Calculated properties

Compound & Theory & Remark & Result \\
\hline
CH3N adsorbed on Ru(10-15) & rev-vdW-DF2 & this method missed its lab check & formation energy (against CH4(g), NH3(g) and H2(g)) -0.02 eV \\
CH3CNCH3 adsorbed on Al/Sc-terminated Al3Sc(111) & RPBE//rev-vdW-DF2 & the same calculation in rev-vdW-DF2 missed its lab check & formation energy (against CH4(g), NH3(g) and H2(g)) 3.46 eV \\
CC(C)O adsorbed on Mo(321) & r2SCAN+rVV10//rev-vdW-DF2 & the same calculation in rev-vdW-DF2 missed its lab check & formation energy (against CH4(g), H2O(g) and H2(g)) 3.12 eV \\
cyclo[CH(Si)CHCHCHCH] adsorbed on Si-terminated IrSi(011) (axes b < a < c) & optB88-vdW//rev-vdW-DF2 & the same calculation in rev-vdW-DF2 missed its lab check & formation energy (against SiH4(g), CH4(g) and H2(g)) 4.23 eV \\